{"compound": "Ga3AlN4", "space_group": "Amm2", "system": "+1.5% uniaxial strain along [001]", "method": "PET-OMat-S (machine-learned potential)", "volume [Å³/atom]": 11.5}